monoclinic MnHgCu3SbO6 (C2, no. 5), start: r²SCAN+U by DFT (r2SCAN+U) -> energy gap E_g of the r²SCAN+U calculation used as input to G₀W₀ 0.34 eV